Q: What does PBE+D3(BJ) give for SiCO4 in Cmmm (under 4 GPa) (remark: doubtful)?
A: The computed band gap E_g is 2.23 eV.